Relaxed structures from a DFT study of Si at the coincidence interface of Mo(110) with two sheets of graphene

They can include metastable forms and reference structures, such as a clean host or a free molecule. Learned potentials proposed many of the starting structures, and made any amorphous part.

A slab (C88Mo96Si), relaxed in r2SCAN+rVV10 with the first 60 atoms held:
185
Lattice="1.8149 10.2666 0 -9.9819 5.1333 0 0 0 30.06" pbc="T T F"
C -5.473 10.73 9.573
C -4.086 11.024 9.614
C -4.894 8.398 9.722
C -5.863 9.403 9.737
C -6.438 11.729 9.739
C -3.52 8.694 9.757
C -3.122 10.023 9.778
C -3.699 12.345 9.825
C -6.036 13.057 9.795
C -4.665 13.352 9.801
C -5.284 7.086 10
C -2.564 7.698 10.038
C -6.088 4.4 10.061
C -4.325 6.07 10.112
C -2.96 6.374 10.145
C -7.204 9.109 10.107
C -1.772 10.313 10.148
C -7.791 11.437 10.077
C -6.99 14.052 10.092
C -4.173 2.376 10.19
C -4.732 4.732 10.185
C -8.411 5.111 10.191
C -7.046 5.419 10.156
C -6.639 6.76 10.165
C 1.209 7.289 10.248
C -1.184 7.99 10.241
C -8.188 10.099 10.226
C -3.769 3.719 10.337
C -2.386 4.034 10.342
C 0.403 4.657 10.347
C -1.989 5.363 10.343
C -0.193 6.996 10.321
C -8.987 7.451 10.337
C -7.604 7.77 10.289
C -0.783 9.33 10.274
C -1.373 11.651 10.318
C -8.371 13.76 10.276
C -1.795 1.696 10.385
C 0.005 3.324 10.447
C -0.593 5.658 10.414
C -9.383 6.122 10.379
C 0.618 9.624 10.358
C -0.797 0.695 10.466
C -1.396 3.029 10.454
Mo -7.962 4.524 12.526
Mo -5.227 4.489 12.514
Mo -3.43 7.044 12.519
Mo -6.158 7.075 12.505
Mo -7.042 9.609 12.515
Mo -7.939 12.18 12.54
Mo -2.529 12.222 12.537
Mo -1.604 1.899 12.626
Mo -2.489 4.467 12.597
Mo 0.206 4.518 12.61
Mo -8.897 7.095 12.6
Mo -0.707 7.073 12.592
Mo -4.327 9.641 12.594
Mo -1.64 9.649 12.56
Mo 1.114 9.608 12.603
Mo -5.235 12.199 12.588
Si 0.586 7.63 4.416
C 1.057 7.09 6.294
C 0.075 8.186 6.284
C -6.565 11.57 6.42
C -7.536 12.584 6.402
C -1.311 7.829 6.45
C -3.652 8.534 6.518
C -2.279 8.843 6.468
C -4.628 9.543 6.473
C -4.215 10.871 6.454
C -5.191 11.881 6.46
C -6.005 9.238 6.588
C -6.978 10.24 6.557
C -1.866 10.175 6.57
C -2.838 11.177 6.579
C -4.794 13.208 6.612
C -7.149 13.903 6.605
C -7.593 3.938 6.713
C 0.651 5.79 6.701
C -1.695 6.515 6.677
C -4.048 7.21 6.682
C 0.487 9.491 6.677
C -4.258 2.237 6.782
C -5.237 3.242 6.772
C -3.066 6.213 6.791
C -5.422 6.908 6.806
C -6.4 7.913 6.796
C -8.349 9.937 6.793
C -0.493 10.477 6.787
C -8.137 14.913 6.808
C -4.838 4.57 6.894
C -3.467 4.883 6.947
C -7.193 5.265 6.902
C -0.707 5.504 6.857
C -5.822 5.577 6.892
C -1.914 1.53 7.016
C -2.895 2.542 6.991
C -2.492 3.875 7.049
C -9.548 5.959 7.035
C -8.168 6.272 7.018
C -7.764 7.605 6.987
C -8.743 8.618 7.021
C -0.542 1.837 7.125
C -0.133 3.176 7.136
C -1.111 4.188 7.07
Mo -6.164 3.215 14.708
Mo -3.447 3.212 14.74
Mo -7.05 5.778 14.701
Mo -4.333 5.789 14.698
Mo -2.513 8.336 14.733
Mo 0.204 8.344 14.741
Mo -7.935 8.356 14.732
Mo -5.224 8.352 14.702
Mo -8.848 10.924 14.735
Mo -6.142 10.929 14.714
Mo -3.435 10.903 14.725
Mo -0.724 10.903 14.748
Mo -7.06 13.487 14.734
Mo -0.7 3.216 14.78
Mo -9.772 5.779 14.768
Mo -1.611 5.782 14.761
Mo -1.616 1.932 16.973
Mo -7.956 4.495 16.957
Mo -5.245 4.502 16.955
Mo -2.526 4.503 16.963
Mo 0.214 4.498 16.97
Mo -8.859 7.061 16.963
Mo -6.141 7.063 16.954
Mo -3.431 7.069 16.955
Mo -0.698 7.061 16.969
Mo -7.048 9.631 16.96
Mo -4.335 9.632 16.953
Mo -1.614 9.628 16.967
Mo 1.109 9.633 16.971
Mo -7.957 12.2 16.964
Mo -5.238 12.198 16.955
Mo -2.525 12.2 16.964
Mo -6.149 3.218 19.192
Mo -3.429 3.216 19.193
Mo -0.702 3.215 19.19
Mo -9.775 5.782 19.191
Mo -7.053 5.782 19.192
Mo -4.333 5.782 19.191
Mo -1.611 5.781 19.19
Mo -7.957 8.348 19.193
Mo -5.238 8.346 19.191
Mo -2.519 8.349 19.189
Mo 0.205 8.348 19.197
Mo -8.866 10.914 19.197
Mo -6.144 10.914 19.19
Mo -3.428 10.916 19.191
Mo -0.706 10.916 19.198
Mo -7.052 13.481 19.19
Mo -1.61 1.931 21.426
Mo -7.961 4.5 21.426
Mo -5.24 4.498 21.426
Mo -2.517 4.497 21.426
Mo 0.205 4.499 21.426
Mo -8.869 7.066 21.427
Mo -6.146 7.065 21.425
Mo -3.425 7.063 21.426
Mo -0.703 7.066 21.428
Mo -7.053 9.63 21.426
Mo -4.331 9.631 21.425
Mo -1.61 9.633 21.427
Mo 1.114 9.631 21.428
Mo -7.961 12.197 21.427
Mo -5.24 12.199 21.425
Mo -2.519 12.2 21.426
Mo -6.148 3.216 23.556
Mo -3.425 3.216 23.554
Mo -0.702 3.215 23.555
Mo -9.777 5.782 23.555
Mo -7.055 5.78 23.556
Mo -4.331 5.783 23.555
Mo -1.61 5.782 23.555
Mo -7.961 8.347 23.554
Mo -5.238 8.348 23.556
Mo -2.519 8.35 23.556
Mo 0.205 8.348 23.555
Mo -8.868 10.914 23.554
Mo -6.145 10.915 23.555
Mo -3.426 10.916 23.555
Mo -0.703 10.916 23.554
Mo -7.053 13.481 23.556

A slab (C88Mo96Si), relaxed in r2SCAN+rVV10 with the first 60 atoms held:
185
Lattice="1.8149 10.2666 0 -9.9819 5.1333 0 0 0 30.06" pbc="T T F"
C -5.473 10.73 9.573
C -4.086 11.024 9.614
C -4.894 8.398 9.722
C -5.863 9.403 9.737
C -6.438 11.729 9.739
C -3.52 8.694 9.757
C -3.122 10.023 9.778
C -3.699 12.345 9.825
C -6.036 13.057 9.795
C -4.665 13.352 9.801
C -5.284 7.086 10
C -2.564 7.698 10.038
C -6.088 4.4 10.061
C -4.325 6.07 10.112
C -2.96 6.374 10.145
C -7.204 9.109 10.107
C -1.772 10.313 10.148
C -7.791 11.437 10.077
C -6.99 14.052 10.092
C -4.173 2.376 10.19
C -4.732 4.732 10.185
C -8.411 5.111 10.191
C -7.046 5.419 10.156
C -6.639 6.76 10.165
C 1.209 7.289 10.248
C -1.184 7.99 10.241
C -8.188 10.099 10.226
C -3.769 3.719 10.337
C -2.386 4.034 10.342
C 0.403 4.657 10.347
C -1.989 5.363 10.343
C -0.193 6.996 10.321
C -8.987 7.451 10.337
C -7.604 7.77 10.289
C -0.783 9.33 10.274
C -1.373 11.651 10.318
C -8.371 13.76 10.276
C -1.795 1.696 10.385
C 0.005 3.324 10.447
C -0.593 5.658 10.414
C -9.383 6.122 10.379
C 0.618 9.624 10.358
C -0.797 0.695 10.466
C -1.396 3.029 10.454
Mo -7.962 4.524 12.526
Mo -5.227 4.489 12.514
Mo -3.43 7.044 12.519
Mo -6.158 7.075 12.505
Mo -7.042 9.609 12.515
Mo -7.939 12.18 12.54
Mo -2.529 12.222 12.537
Mo -1.604 1.899 12.626
Mo -2.489 4.467 12.597
Mo 0.206 4.518 12.61
Mo -8.897 7.095 12.6
Mo -0.707 7.073 12.592
Mo -4.327 9.641 12.594
Mo -1.64 9.649 12.56
Mo 1.114 9.608 12.603
Mo -5.235 12.199 12.588
Si -8.058 13.301 4.4
C -7.464 12.668 6.226
C -8.458 13.745 6.338
C -5.519 10.658 6.443
C -5.105 11.995 6.425
C -6.074 13.007 6.411
C 0.143 8.255 6.491
C -4.547 9.656 6.494
C -3.168 9.965 6.5
C -7.878 11.341 6.547
C -7.505 4.051 6.647
C -0.243 6.932 6.641
C -2.195 8.955 6.551
C -0.824 9.267 6.567
C -6.899 10.35 6.599
C -2.759 11.291 6.585
C -3.735 12.299 6.571
C 0.751 5.918 6.74
C -3.968 7.323 6.733
C -2.593 7.625 6.657
C -4.945 8.325 6.654
C -0.414 10.592 6.73
C -8.04 15.043 6.728
C -5.154 3.354 6.754
C -6.137 4.353 6.786
C -8.492 5.065 6.817
C -1.61 6.629 6.769
C -6.312 8.022 6.814
C -7.291 9.032 6.823
C -1.389 11.593 6.772
C -0.851 0.628 6.894
C -3.784 3.659 6.928
C -5.736 5.686 6.896
C -4.366 5.998 6.883
C -6.711 6.696 6.926
C -2.807 2.654 6.961
C 0.351 4.607 6.977
C -3.382 4.992 6.961
C -2.01 5.302 6.962
C -8.088 6.384 6.986
C -8.655 8.729 7.005
C -0.453 1.951 7.077
C -1.435 2.964 7.088
C -1.03 4.298 7.06
C -9.061 7.395 7.077
Mo -6.163 3.216 14.708
Mo -3.446 3.213 14.74
Mo -7.049 5.779 14.701
Mo -4.332 5.79 14.697
Mo -2.512 8.337 14.733
Mo 0.205 8.345 14.741
Mo -7.934 8.356 14.732
Mo -5.223 8.353 14.702
Mo -8.847 10.925 14.735
Mo -6.142 10.93 14.714
Mo -3.434 10.904 14.724
Mo -0.723 10.905 14.747
Mo -7.059 13.489 14.734
Mo -0.699 3.217 14.78
Mo -9.771 5.78 14.768
Mo -1.61 5.784 14.761
Mo -1.615 1.934 16.972
Mo -7.954 4.496 16.957
Mo -5.244 4.504 16.955
Mo -2.525 4.505 16.963
Mo 0.215 4.5 16.97
Mo -8.857 7.063 16.963
Mo -6.14 7.065 16.954
Mo -3.429 7.07 16.955
Mo -0.697 7.063 16.969
Mo -7.046 9.633 16.96
Mo -4.333 9.634 16.953
Mo -1.613 9.63 16.967
Mo 1.11 9.635 16.971
Mo -7.956 12.202 16.964
Mo -5.237 12.199 16.955
Mo -2.523 12.202 16.964
Mo -6.147 3.22 19.192
Mo -3.427 3.219 19.193
Mo -0.7 3.218 19.19
Mo -9.773 5.784 19.191
Mo -7.051 5.785 19.192
Mo -4.331 5.784 19.191
Mo -1.609 5.784 19.19
Mo -5.236 8.349 19.191
Mo -7.955 8.351 19.193
Mo -2.517 8.351 19.189
Mo 0.207 8.351 19.196
Mo -8.864 10.917 19.196
Mo -6.142 10.917 19.19
Mo -3.426 10.919 19.191
Mo -0.704 10.918 19.198
Mo -7.05 13.484 19.19
Mo -1.607 1.935 21.426
Mo -7.959 4.504 21.426
Mo -5.238 4.502 21.426
Mo -2.515 4.5 21.426
Mo 0.208 4.502 21.426
Mo -8.867 7.069 21.427
Mo -6.143 7.068 21.425
Mo -3.423 7.066 21.425
Mo -0.7 7.069 21.427
Mo -7.05 9.633 21.426
Mo -4.329 9.634 21.425
Mo -1.608 9.636 21.427
Mo 1.116 9.634 21.428
Mo -7.959 12.2 21.427
Mo -5.238 12.202 21.425
Mo -2.516 12.204 21.426
Mo -6.145 3.219 23.556
Mo -3.422 3.22 23.554
Mo -0.699 3.219 23.555
Mo -9.774 5.786 23.555
Mo -7.052 5.784 23.555
Mo -4.328 5.787 23.555
Mo -1.607 5.785 23.554
Mo -7.958 8.351 23.554
Mo -5.236 8.351 23.556
Mo -2.516 8.353 23.555
Mo 0.208 8.352 23.554
Mo -8.866 10.917 23.554
Mo -6.142 10.918 23.555
Mo -3.423 10.919 23.555
Mo -0.7 10.92 23.554
Mo -7.05 13.484 23.556

A slab (C88Mo96Si), relaxed in r2SCAN+rVV10 with the first 60 atoms held:
185
Lattice="1.8149 10.2666 0 -9.9819 5.1333 0 0 0 30.06" pbc="T T F"
C -5.473 10.73 9.573
C -4.086 11.024 9.614
C -4.894 8.398 9.722
C -5.863 9.403 9.737
C -6.438 11.729 9.739
C -3.52 8.694 9.757
C -3.122 10.023 9.778
C -3.699 12.345 9.825
C -6.036 13.057 9.795
C -4.665 13.352 9.801
C -5.284 7.086 10
C -2.564 7.698 10.038
C -6.088 4.4 10.061
C -4.325 6.07 10.112
C -2.96 6.374 10.145
C -7.204 9.109 10.107
C -1.772 10.313 10.148
C -7.791 11.437 10.077
C -6.99 14.052 10.092
C -4.173 2.376 10.19
C -4.732 4.732 10.185
C -8.411 5.111 10.191
C -7.046 5.419 10.156
C -6.639 6.76 10.165
C 1.209 7.289 10.248
C -1.184 7.99 10.241
C -8.188 10.099 10.226
C -3.769 3.719 10.337
C -2.386 4.034 10.342
C 0.403 4.657 10.347
C -1.989 5.363 10.343
C -0.193 6.996 10.321
C -8.987 7.451 10.337
C -7.604 7.77 10.289
C -0.783 9.33 10.274
C -1.373 11.651 10.318
C -8.371 13.76 10.276
C -1.795 1.696 10.385
C 0.005 3.324 10.447
C -0.593 5.658 10.414
C -9.383 6.122 10.379
C 0.618 9.624 10.358
C -0.797 0.695 10.466
C -1.396 3.029 10.454
Mo -7.962 4.524 12.526
Mo -5.227 4.489 12.514
Mo -3.43 7.044 12.519
Mo -6.158 7.075 12.505
Mo -7.042 9.609 12.515
Mo -7.939 12.18 12.54
Mo -2.529 12.222 12.537
Mo -1.604 1.899 12.626
Mo -2.489 4.467 12.597
Mo 0.206 4.518 12.61
Mo -8.897 7.095 12.6
Mo -0.707 7.073 12.592
Mo -4.327 9.641 12.594
Mo -1.64 9.649 12.56
Mo 1.114 9.608 12.603
Mo -5.235 12.199 12.588
Si -3.458 10.768 4.338
C -4.29 10.552 6.184
C -2.855 10.9 6.29
C -5.263 11.591 6.373
C -4.681 9.215 6.481
C -1.898 9.858 6.491
C -6.63 11.27 6.481
C -3.702 8.227 6.618
C -2.313 8.537 6.574
C -6.042 8.926 6.644
C -7.029 9.936 6.609
C -7.604 12.275 6.594
C -4.851 12.903 6.556
C -5.283 2.945 6.711
C 1.008 6.831 6.702
C -1.342 7.536 6.727
C 0.032 7.838 6.698
C 0.436 9.167 6.71
C -0.539 10.173 6.678
C -2.485 12.221 6.652
C -7.199 13.603 6.671
C -5.826 13.903 6.706
C -1.959 1.234 6.849
C 0.611 5.507 6.836
C -4.094 6.913 6.835
C -8.387 9.636 6.825
C -8.175 14.607 6.783
C -2.947 2.242 6.885
C -4.891 4.26 6.915
C -7.24 4.96 6.887
C -5.869 5.27 6.931
C -9.592 5.663 6.932
C -3.116 5.907 6.95
C -1.742 6.212 6.901
C -5.467 6.6 6.901
C -6.443 7.607 6.857
C -0.593 1.536 6.99
C -2.541 3.569 7.039
C -3.518 4.577 7.01
C -0.761 5.207 6.974
C -8.217 5.967 6.97
C -7.812 7.3 6.971
C -8.792 8.309 6.986
C -0.183 2.869 7.062
C -1.165 3.877 7.069
Mo -6.164 3.215 14.707
Mo -3.447 3.212 14.74
Mo -7.05 5.778 14.701
Mo -4.333 5.79 14.698
Mo -2.513 8.336 14.733
Mo 0.204 8.344 14.741
Mo -7.935 8.356 14.732
Mo -5.224 8.353 14.702
Mo -8.848 10.924 14.735
Mo -6.143 10.929 14.714
Mo -3.435 10.903 14.725
Mo -0.723 10.903 14.747
Mo -7.06 13.487 14.734
Mo -0.7 3.216 14.78
Mo -9.772 5.779 14.768
Mo -1.611 5.783 14.761
Mo -1.616 1.932 16.972
Mo -7.956 4.495 16.957
Mo -5.246 4.502 16.956
Mo -2.527 4.503 16.963
Mo 0.214 4.498 16.97
Mo -8.859 7.061 16.963
Mo -6.141 7.063 16.954
Mo -3.431 7.069 16.955
Mo -0.698 7.061 16.969
Mo -7.048 9.631 16.96
Mo -4.335 9.632 16.953
Mo -1.615 9.628 16.967
Mo 1.109 9.634 16.971
Mo -7.958 12.2 16.964
Mo -5.238 12.198 16.955
Mo -2.525 12.2 16.964
Mo -6.149 3.218 19.192
Mo -3.429 3.216 19.193
Mo -0.702 3.215 19.19
Mo -9.775 5.782 19.191
Mo -7.054 5.782 19.192
Mo -4.333 5.782 19.191
Mo -1.611 5.782 19.19
Mo -7.958 8.348 19.193
Mo -5.238 8.347 19.191
Mo -2.52 8.349 19.189
Mo 0.205 8.348 19.196
Mo -8.866 10.914 19.197
Mo -6.144 10.914 19.19
Mo -3.428 10.916 19.191
Mo -0.706 10.916 19.198
Mo -7.053 13.481 19.19
Mo -1.61 1.931 21.426
Mo -7.962 4.5 21.426
Mo -5.241 4.499 21.426
Mo -2.518 4.497 21.426
Mo 0.205 4.499 21.426
Mo -8.87 7.066 21.427
Mo -6.146 7.065 21.425
Mo -3.426 7.063 21.426
Mo -0.704 7.066 21.428
Mo -7.054 9.63 21.426
Mo -4.332 9.631 21.425
Mo -1.611 9.633 21.427
Mo 1.113 9.631 21.428
Mo -7.962 12.197 21.427
Mo -5.241 12.199 21.425
Mo -2.519 12.2 21.426
Mo -6.149 3.216 23.556
Mo -3.426 3.216 23.554
Mo -0.703 3.215 23.555
Mo -9.778 5.782 23.555
Mo -7.056 5.78 23.555
Mo -4.332 5.783 23.555
Mo -1.61 5.782 23.554
Mo -7.962 8.347 23.554
Mo -5.239 8.348 23.556
Mo -2.52 8.35 23.555
Mo 0.204 8.348 23.555
Mo -8.869 10.914 23.554
Mo -6.146 10.915 23.555
Mo -3.427 10.916 23.555
Mo -0.704 10.916 23.554
Mo -7.054 13.481 23.556

A slab (C88Mo96Si), relaxed in r2SCAN+rVV10 with the first 60 atoms held:
185
Lattice="1.8149 10.2666 0 -9.9819 5.1333 0 0 0 30.06" pbc="T T F"
C -5.473 10.73 9.573
C -4.086 11.024 9.614
C -4.894 8.398 9.722
C -5.863 9.403 9.737
C -6.438 11.729 9.739
C -3.52 8.694 9.757
C -3.122 10.023 9.778
C -3.699 12.345 9.825
C -6.036 13.057 9.795
C -4.665 13.352 9.801
C -5.284 7.086 10
C -2.564 7.698 10.038
C -6.088 4.4 10.061
C -4.325 6.07 10.112
C -2.96 6.374 10.145
C -7.204 9.109 10.107
C -1.772 10.313 10.148
C -7.791 11.437 10.077
C -6.99 14.052 10.092
C -4.173 2.376 10.19
C -4.732 4.732 10.185
C -8.411 5.111 10.191
C -7.046 5.419 10.156
C -6.639 6.76 10.165
C 1.209 7.289 10.248
C -1.184 7.99 10.241
C -8.188 10.099 10.226
C -3.769 3.719 10.337
C -2.386 4.034 10.342
C 0.403 4.657 10.347
C -1.989 5.363 10.343
C -0.193 6.996 10.321
C -8.987 7.451 10.337
C -7.604 7.77 10.289
C -0.783 9.33 10.274
C -1.373 11.651 10.318
C -8.371 13.76 10.276
C -1.795 1.696 10.385
C 0.005 3.324 10.447
C -0.593 5.658 10.414
C -9.383 6.122 10.379
C 0.618 9.624 10.358
C -0.797 0.695 10.466
C -1.396 3.029 10.454
Mo -7.962 4.524 12.526
Mo -5.227 4.489 12.514
Mo -3.43 7.044 12.519
Mo -6.158 7.075 12.505
Mo -7.042 9.609 12.515
Mo -7.939 12.18 12.54
Mo -2.529 12.222 12.537
Mo -1.604 1.899 12.626
Mo -2.489 4.467 12.597
Mo 0.206 4.518 12.61
Mo -8.897 7.095 12.6
Mo -0.707 7.073 12.592
Mo -4.327 9.641 12.594
Mo -1.64 9.649 12.56
Mo 1.114 9.608 12.603
Mo -5.235 12.199 12.588
Si -6.671 10.884 4.361
C -6.33 11.653 6.176
C -6.79 10.248 6.262
C -4.391 9.581 6.431
C -5.76 9.263 6.453
C -3.976 10.929 6.466
C -4.941 11.935 6.452
C -7.336 12.644 6.47
C -3.415 8.58 6.581
C -2.039 8.891 6.641
C -8.696 12.324 6.588
C -7.362 3.991 6.739
C 0.878 5.85 6.724
C -3.812 7.255 6.737
C -1.065 7.885 6.719
C -6.161 7.958 6.709
C 0.311 8.194 6.697
C -8.14 9.978 6.687
C -1.636 10.222 6.699
C -2.615 11.229 6.662
C -4.561 13.246 6.676
C -6.927 13.953 6.678
C -4.031 2.284 6.847
C -5.01 3.286 6.846
C -1.465 6.557 6.834
C -5.184 6.95 6.801
C 0.71 9.522 6.798
C -4.611 4.615 6.943
C -6.962 5.309 6.887
C -5.587 5.623 6.904
C -0.483 5.553 6.91
C -2.836 6.253 6.876
C -7.534 7.654 6.879
C -8.517 8.668 6.928
C -0.271 10.527 6.854
C -7.9 14.958 6.854
C -1.683 1.583 7.014
C -2.664 2.589 7.016
C -3.239 4.926 6.993
C -9.311 6.016 7.003
C -7.936 6.329 6.958
C -0.309 1.889 7.084
C 0.095 3.224 7.085
C -2.262 3.92 7.069
C -0.885 4.228 7.064
Mo -6.164 3.215 14.708
Mo -3.447 3.212 14.74
Mo -7.05 5.778 14.701
Mo -4.333 5.789 14.698
Mo -2.513 8.336 14.733
Mo 0.204 8.344 14.741
Mo -7.935 8.356 14.732
Mo -5.224 8.352 14.702
Mo -8.848 10.924 14.735
Mo -6.143 10.929 14.714
Mo -3.435 10.903 14.725
Mo -0.724 10.904 14.748
Mo -7.06 13.487 14.734
Mo -0.7 3.216 14.78
Mo -9.772 5.779 14.768
Mo -1.611 5.782 14.761
Mo -1.616 1.932 16.972
Mo -7.956 4.495 16.957
Mo -5.246 4.502 16.956
Mo -2.526 4.503 16.963
Mo 0.214 4.498 16.97
Mo -8.859 7.061 16.963
Mo -6.141 7.063 16.954
Mo -3.431 7.068 16.955
Mo -0.698 7.061 16.969
Mo -7.048 9.631 16.96
Mo -4.335 9.632 16.953
Mo -1.615 9.628 16.967
Mo 1.109 9.633 16.971
Mo -7.958 12.2 16.964
Mo -5.238 12.198 16.955
Mo -2.525 12.2 16.964
Mo -6.149 3.218 19.192
Mo -3.429 3.216 19.193
Mo -0.702 3.215 19.19
Mo -9.775 5.781 19.191
Mo -7.053 5.782 19.192
Mo -4.333 5.782 19.191
Mo -1.611 5.781 19.19
Mo -7.957 8.348 19.193
Mo -5.238 8.346 19.191
Mo -2.519 8.349 19.189
Mo 0.205 8.348 19.197
Mo -8.866 10.914 19.197
Mo -6.144 10.914 19.19
Mo -3.428 10.916 19.191
Mo -0.706 10.916 19.198
Mo -7.053 13.481 19.19
Mo -1.61 1.931 21.426
Mo -7.962 4.5 21.426
Mo -5.241 4.498 21.426
Mo -2.518 4.497 21.427
Mo 0.205 4.499 21.426
Mo -8.869 7.066 21.427
Mo -6.146 7.065 21.425
Mo -3.425 7.063 21.426
Mo -0.703 7.066 21.428
Mo -7.053 9.629 21.426
Mo -4.331 9.631 21.425
Mo -1.611 9.633 21.427
Mo 1.113 9.631 21.428
Mo -7.961 12.197 21.427
Mo -5.24 12.199 21.425
Mo -2.519 12.2 21.426
Mo -6.148 3.216 23.556
Mo -3.425 3.216 23.554
Mo -0.702 3.215 23.555
Mo -9.777 5.782 23.555
Mo -7.055 5.78 23.556
Mo -4.331 5.783 23.555
Mo -1.61 5.781 23.554
Mo -7.961 8.347 23.554
Mo -5.239 8.348 23.556
Mo -2.519 8.349 23.556
Mo 0.205 8.348 23.555
Mo -8.869 10.914 23.554
Mo -6.145 10.914 23.555
Mo -3.426 10.916 23.555
Mo -0.703 10.916 23.554
Mo -7.053 13.481 23.556

A slab (C88Mo96), relaxed in r2SCAN+rVV10 with the first 60 atoms held:
184
Lattice="1.8149 10.2666 0 -9.9819 5.1333 0 0 0 30.06" pbc="T T F"
C -5.473 10.73 9.573
C -4.086 11.024 9.614
C -4.894 8.398 9.722
C -5.863 9.403 9.737
C -6.438 11.729 9.739
C -3.52 8.694 9.757
C -3.122 10.023 9.778
C -3.699 12.345 9.825
C -6.036 13.057 9.795
C -4.665 13.352 9.801
C -5.284 7.086 10
C -2.564 7.698 10.038
C -6.088 4.4 10.061
C -4.325 6.07 10.112
C -2.96 6.374 10.145
C -7.204 9.109 10.107
C -1.772 10.313 10.148
C -7.791 11.437 10.077
C -6.99 14.052 10.092
C -4.173 2.376 10.19
C -4.732 4.732 10.185
C -8.411 5.111 10.191
C -7.046 5.419 10.156
C -6.639 6.76 10.165
C 1.209 7.289 10.248
C -1.184 7.99 10.241
C -8.188 10.099 10.226
C -3.769 3.719 10.337
C -2.386 4.034 10.342
C 0.403 4.657 10.347
C -1.989 5.363 10.343
C -0.193 6.996 10.321
C -8.987 7.451 10.337
C -7.604 7.77 10.289
C -0.783 9.33 10.274
C -1.373 11.651 10.318
C -8.371 13.76 10.276
C -1.795 1.696 10.385
C 0.005 3.324 10.447
C -0.593 5.658 10.414
C -9.383 6.122 10.379
C 0.618 9.624 10.358
C -0.797 0.695 10.466
C -1.396 3.029 10.454
Mo -7.962 4.524 12.526
Mo -5.227 4.489 12.514
Mo -3.43 7.044 12.519
Mo -6.158 7.075 12.505
Mo -7.042 9.609 12.515
Mo -7.939 12.18 12.54
Mo -2.529 12.222 12.537
Mo -1.604 1.899 12.626
Mo -2.489 4.467 12.597
Mo 0.206 4.518 12.61
Mo -8.897 7.095 12.6
Mo -0.707 7.073 12.592
Mo -4.327 9.641 12.594
Mo -1.64 9.649 12.56
Mo 1.114 9.608 12.603
Mo -5.235 12.199 12.588
C -4.496 9.707 6.503
C -3.121 10.015 6.548
C -5.477 10.714 6.491
C -5.073 12.045 6.534
C -4.898 8.38 6.606
C -2.144 9.009 6.629
C -6.851 10.407 6.583
C -2.72 11.344 6.632
C -7.829 11.413 6.642
C -3.7 12.35 6.623
C -7.426 12.744 6.644
C -6.052 13.05 6.621
C -3.919 7.375 6.7
C -2.546 7.68 6.69
C -6.27 8.076 6.712
C 0.206 8.309 6.736
C -7.25 9.082 6.712
C -0.773 9.316 6.722
C -8.403 13.748 6.744
C -5.116 3.407 6.773
C -7.467 4.108 6.752
C -6.095 4.414 6.798
C -5.693 5.743 6.838
C 0.784 5.974 6.766
C -4.32 6.051 6.827
C -1.569 6.676 6.798
C -6.67 6.751 6.835
C -0.196 6.98 6.761
C -0.373 10.642 6.823
C -1.354 11.648 6.806
C -0.815 0.679 6.923
C -2.768 2.707 6.933
C -3.747 3.714 6.898
C 0.384 4.649 6.886
C -3.344 5.044 6.91
C -8.444 5.113 6.859
C -1.97 5.351 6.915
C -8.041 6.442 6.911
C -8.618 8.777 6.875
C -8.002 15.074 6.851
C -0.413 2.008 7.001
C -1.394 3.014 7.01
C -0.99 4.345 6.974
C -9.02 7.449 6.962
Mo -6.164 3.215 14.708
Mo -3.447 3.212 14.74
Mo -7.05 5.778 14.701
Mo -4.333 5.789 14.697
Mo -2.513 8.336 14.733
Mo 0.204 8.344 14.741
Mo -7.935 8.355 14.732
Mo -5.224 8.352 14.702
Mo -8.848 10.924 14.735
Mo -6.143 10.928 14.714
Mo -3.435 10.903 14.724
Mo -0.723 10.903 14.747
Mo -7.059 13.487 14.734
Mo -0.7 3.216 14.78
Mo -9.772 5.779 14.768
Mo -1.61 5.782 14.76
Mo -1.616 1.932 16.972
Mo -7.956 4.494 16.957
Mo -5.245 4.502 16.955
Mo -2.526 4.503 16.962
Mo 0.214 4.497 16.969
Mo -8.859 7.061 16.963
Mo -6.141 7.062 16.954
Mo -3.431 7.068 16.955
Mo -0.698 7.061 16.969
Mo -7.048 9.631 16.96
Mo -4.335 9.632 16.953
Mo -1.615 9.628 16.966
Mo 1.109 9.633 16.971
Mo -7.958 12.2 16.964
Mo -5.238 12.197 16.954
Mo -2.525 12.2 16.964
Mo -6.149 3.217 19.192
Mo -3.429 3.215 19.193
Mo -0.702 3.215 19.19
Mo -9.775 5.781 19.191
Mo -7.053 5.782 19.191
Mo -4.333 5.781 19.191
Mo -1.611 5.781 19.19
Mo -7.957 8.348 19.192
Mo -5.238 8.346 19.19
Mo -2.52 8.348 19.189
Mo 0.205 8.348 19.196
Mo -8.866 10.914 19.196
Mo -6.144 10.914 19.19
Mo -3.428 10.915 19.191
Mo -0.706 10.915 19.197
Mo -7.053 13.48 19.19
Mo -1.61 1.931 21.426
Mo -7.962 4.5 21.426
Mo -5.241 4.498 21.425
Mo -2.518 4.497 21.426
Mo 0.205 4.498 21.425
Mo -8.869 7.066 21.426
Mo -6.146 7.064 21.425
Mo -3.425 7.063 21.425
Mo -0.703 7.065 21.427
Mo -7.053 9.629 21.425
Mo -4.332 9.631 21.424
Mo -1.611 9.632 21.427
Mo 1.113 9.63 21.427
Mo -7.961 12.197 21.427
Mo -5.24 12.199 21.425
Mo -2.519 12.2 21.426
Mo -6.148 3.215 23.556
Mo -3.425 3.216 23.554
Mo -0.702 3.214 23.555
Mo -9.777 5.781 23.554
Mo -7.055 5.78 23.555
Mo -4.331 5.783 23.555
Mo -1.61 5.781 23.554
Mo -7.961 8.347 23.553
Mo -5.239 8.347 23.555
Mo -2.519 8.349 23.555
Mo 0.205 8.348 23.554
Mo -8.869 10.913 23.553
Mo -6.145 10.914 23.554
Mo -3.426 10.915 23.554
Mo -0.703 10.916 23.554
Mo -7.053 13.48 23.555
